niobium carbide Nb2C in P-3m1, #164, uniaxially strained by -1.2% along [0001]
functional: rSCAN
V/N: 14.0 A^3/atom

In3CuSb2Te2 in P-4m2, #115, uniaxially strained by -3% along [100]
functional: PET-OMAD-S (machine-learned potential)
remark: without LO-TO splitting
highest-frequency Γ mode without LO–TO splitting: 186 cm⁻¹